DFT results

- Ag8TaSc (space group P4/m, no. 83): r2SCAN meta-GGA density of states within about 0.2 eV of the Fermi level 0.319 states/eV per atom